Computed values

At the DD-PBE0 on HSE06 geometries level, a substitutional Cr impurity at the La site (Cr_{La}) in A-type La2O3 (charge -1, spin 2, about C1 symmetry, nucleus: Cr with 4 O at 2.00 to 2.11 Å, part of the defect and with the most spin) (remark: transition-metal guests' couplings missed their lab check; the orbital term is left out, and may be large) shows an isotropic ⁵³Cr hyperfine coupling constant of 1.46 MHz and a b(⁵³Cr) (hyperfine convention A∥ = a_iso + 2b) of -4.07 MHz.
At the ωB97M-V/C-PCM//B3LYP-D4 level, F⁻-mediated splitting of Zr(OH)3-OZr(OH)3 (ZrO2 model cluster) at its Zr–O bond under aqueous conditions (with 4 extra explicit water molecules and 1 M etchant, route where the new group first attaches to the metal) (remark: this method missed its lab check; the change with temperature is unreliable; the metal has fewer neighbors than in many solids, so may react far more easily than its film; the metal may hold too few waters; ωB97M-V's barriers on metals are below measured ones; forms with a further bridge, which can be much lower, were left out) shows a log10 of the Eyring rate constant per bond (s⁻¹) at 80 °C and 1 M etchant of 4.7.
At the r2SCAN+rVV10 on rescaled r2SCAN geometries level, interstitial I in Ni3Al (space group Pm-3m) (most stable site, I taken from HI with release of H2) (remark: not checked against measurements; run without spin, though r2SCAN would give the crystal moments; the lowest interstitial has a host atom off its site, which may take a high barrier to reach; in the undisturbed crystal it would dissolve less, bind to vacancies much more strongly and perhaps move faster; the small cell strains the interstitial, raising its energy) shows an energy of solution ΔE_sol (ZPE not included) of 6.42 eV and a heat of solution with the ZPE correction calculated in r2SCAN of 6.45 eV.
At the HISS level, W on Hf's site in HfO2 (space group Pca21) (net spin 1 μB at charge -3 and 0 μB at charge -4) (remark: such values missed their lab check) shows a vertical electron photoionization energy of the defect in charge state -4 of 2.01 eV and a vertical emission energy for radiative capture of a hole by the defect in charge state -4 of 4.96 eV.
According to DFT-HSE06, C on O's site next to S on O's site in beta-Ga2O3 (space group C2/m) (charge +1, spin 1/2, on the O site with 3 Ga at a mean 1.91 Å and the O site with 3 Ga at a mean 1.91 Å, about C1 symmetry, nucleus: O with 3 Ga at 1.84 to 1.92 Å, 2.9 Å from the atom with the most spin) (remark: this charge is never the stable one) has an atomic p spin population ρ_p (PAW sphere) of 0.023 electrons.
According to RPBE//rev-vdW-DF2, the dissociation of adsorbed SiH2Br to adsorbed SiHBr and H on Sc/Si-terminated ScSi(010) (unit cell with c < a < b) (remark: not checked against measurements; a bond is so stretched that an adsorbate may be little more than its pieces) has a reaction energy relative to isolated adsorbed species, without coadsorbate interactions of 0.32 eV.
At the RPBE level, an individual Cu atom on the (0001) surface of Zn (remark: the same calculation in r2SCAN+rVV10 missed its lab check on metal adatoms) shows an adatom binding energy relative to the free atom (negative = bound) of -1.655 eV.
At the rev-vdW-DF2 level, N absorbed interstitially just under the Si-terminated NbSi2(10-12) surface (least tightly bound of 5 adsorbed N per cell (4.9 per nm²), incorporated at its most favorable site 2.15 to 4.3 Å into the slab, with the others kept on the surface) shows a magnitude of the largest host-atom displacement from all N in the simulation cell of 1.07 angstrom and an energy cost of the host-lattice distortion caused by all N atoms in the cell together of 3.40 eV.
At the G0W0@ωB97X-D3(BJ)//ωB97X-D3(BJ) level, gaseous Mn(OH)2 (name: dihydroxomanganese) (remark: not checked against measurements) shows an ionization energy of occupied level 13, counted from the highest, degenerate levels grouped of 16.9 eV and an ionization energy of occupied level 14, counted from the highest, degenerate levels grouped of 29.7 eV.
At the ωB97M-V/SMD//B3LYP-D4 with 12 explicit outer waters and a learned potential's vibrations level, the aqueous conversion of [Bi(C6H4O7)(H2O)3]⁻ (pentagonal pyramidal, singlet, ligand bound by 1 alcohol O and 2 carboxyl O) to [Bi(C6H4O7)(H2O)4]⁻ (pentagonal bipyramidal, singlet, ligand bound by 1 alcohol O and 2 carboxyl O) (balanced by liquid water; ligand, in any protonation state: citrate) (remark: not checked against measurements; unsure by about 10 kJ/mol) shows a ΔG°(25 °C) of 10.0 kJ/mol.
According to rev-vdW-DF2, the transfer of one N(CH3)2 group from adsorbed Al(N(CH3)2)2(acac) to the Al/Ru-terminated RuAl(110) surface to leave adsorbed Al(N(CH3)2)(acac) (acac: acetylacetonate) (remark: this method missed its lab check) has an activation energy from the adsorbed reactant of 0.89 eV and an apparent activation energy relative to the gas-phase reactant of -2.07 eV.
At the DFT-PBEsol level, the band of the rock of CH3 bonded to N (the 2nd highest in wavenumber of 3 such; one mode per cell) at the reacting site after the step SiMe3* → SiMe2* + Me* (earlier: SiMe3(NMe2) dissociates at its bond to NMe2) on bare (0001)-oriented Ru (simulation cell of 1.0 nm²) (remark: not checked against measurements; the product may have lower forms) shows an IR intensity per cell from the dynamic dipole normal to the surface of 0.0 km/mol.
According to DFT (LDA), rock salt-type GaN:Li,Ta (8.33% Li, 8.33% Ta, relative to all cations) (fully relaxed, single Ga40Li4Ta4N48 SQS) (remark: not checked against measurements) has an a-axis length of 4.211 angstrom.
According to DFT-PBEsol, interfacial C at coincident Cu(111)/Mo(110) (area per solute 1.11 nm², surface cell ratio 10:8, relative rotation 5.3°, residual Mo strain 0.3% / -1.7%) (remark: the same calculation in r2SCAN missed its lab check; an idealized interface, with no sites tried inside the Mo; the conductor would break within itself first) has a change in Griffith work of interfacial separation per solute atom (Rice-Wang, negative if embrittling), solute on the molybdenum fracture surface of -0.77 eV.
At the DD-PBE0 on HSE06 geometries level, a defect pair of a substitutional F impurity at the O site and a substitutional F impurity at the O site (F_{O}–F_{O}) in cubic Y2O3 (charge -1, spin 1/2, about C1 symmetry, nucleus: O with 4 Y at 2.22 to 2.28 Å, 3.97 Å from the atom with the most spin) (remark: the sign means little, as η is near 1) shows a quadrupolar coupling constant χ of oxygen-17 of -0.82 MHz.
At the r2SCAN+rVV10 level, diamond(111), with one H on each top C atom, after replacing 4.6 H per nm² by F (cell area 0.88 nm²) (remark: from a provisional projection) shows an average back-bond ICOHP to C before surface modification (bonds that stay intact, surface C that receives 1 added F) of -10.78 eV and a post-modification mean ICOHP of surviving C-C back bonds at surface C bonded to 1 added F of -10.99 eV.
According to harmonic transition-state theory on r2SCAN+rVV10//rev-vdW-DF2, the reaction Al(CH3CH(CH2)CH3)(Me-amd)* → Al(Me-amd)* + CH3CH(CH2)CH3* on Al/Cu-terminated θ-CuAl2(101) (Me-amd: N,N'-dimethylacetamidinate) (remark: the same calculation in rev-vdW-DF2 missed its lab check on barriers) has a log10(k_f/s⁻¹) at 200 °C of 6.7, a log10(k_f/s⁻¹) at 300 °C of 7.9, a log10(k_f/s⁻¹) at 400 °C of 8.7 and a log10 of the reverse rate constant in s⁻¹ at 300 °C, per site at unit coverages of 8.4.
According to DFT-r2SCAN, an N atom (bonded to 4 Ti at 1.91 to 2.35 Å and 1 La at 2.35 Å; bonded to the added La; 0.3 Å into the electrode from the electrode's outer plane) at La on Ti's site (0.6 Å outside the electrode's outer plane) in a stack of m-phase ZrO2(010) film between TiN(001) contacts with 5.5 added oxygen atoms per square nanometer (remark: one small model of the interface) has a ground-state atoms-in-molecules (AIM) charge on N of -1.58 e.
According to rev-vdW-DF2, Mo(PF3)6 adsorbed on the Cl-precovered (2.4 nm⁻²), Si-terminated (112) surface of tetragonal MoSi2 (A = 1.65 nm²) has a net atoms-in-molecules (AIM) charge of the adsorbate of -0.10 e, a work function shift upon adsorption of -0.17 eV and a highest unscaled harmonic adsorbate frequency ω_max of 911 cm-1.
According to ωB97M-V/SMD//B3LYP-D4, TS1 for HF-induced cleavage of the Si-Si bond of the Si cluster model Si(OH)3-SiH(SiH3)2 in water (3 further explicit waters, etchant at 1 mol/L, associative path; at this point: Si-F forms) has a Wiberg bond index (WBI) for the Si-Si bond to the departing group of 0.87, an IAO charge on the central Si atom of 1.58 e, a leaving-silicon IAO charge of -0.08 e and a bond order (Wiberg) of the nascent Si–F bond of 0.20.
According to PBEsol on HSE06 geometries, Ge on P's site in zinc-blende InP (space group F-43m) (charge 0, spin 1/2, about C1 symmetry, nucleus: Ge with 4 In at 2.57 to 2.70 Å, part of the defect and with the most spin) (remark: sensitive to the k-mesh; the isotropic part lacks core polarization) has an isotropic hyperfine coupling A_iso of the ⁷³Ge nucleus of 0.97 MHz and a b(⁷³Ge) (hyperfine tensor with A∥ = a + 2b) of -10.2 MHz.
At the DFT-r2SCAN level, ordered Ti-for-Ge substitution (1 per 16 Ge sites) in Ge (space group Fd-3m) (charge-neutral Ge15Ti cell with F-43m symmetry) (remark: good to about 1 Å³) shows a volume difference from the pure host crystal per titanium atom of 7.1 Å³.
At the transition-state theory with Eckart tunneling on ωB97M-V//ωB97X-D3(BJ) level, the abstraction SiH2I2(g) + NH2(g) → SiHI2(g) + NH3(g) shows a log10 k at 100 °C (high-pressure limit, k in cm³ molecule⁻¹ s⁻¹) of -14.2, a log10 k at 200 °C (high-pressure limit, k in cm³ molecule⁻¹ s⁻¹) of -13.9, a log10 k at 300 °C (high-pressure limit, k in cm³ molecule⁻¹ s⁻¹) of -13.7 and a log10 k at 400 °C (high-pressure limit, k in cm³ molecule⁻¹ s⁻¹) of -13.5.
According to DFT-HSE06, an O vacancy in the interfacial region of orthorhombic Hf0.5Zr0.5O2(100) on amorphous Al2O3 (layer: amorphous Al2O3, distance from interface 1: 5.1 Å, bonded atoms: 3 Al) (remark: one site in one model; a nearby site is lower; a lower state of another sort isn't counted; a lower structure may be missing; this method missed its lab check) has a defect effective U parameter centered on charge state +1 of -0.30 eV.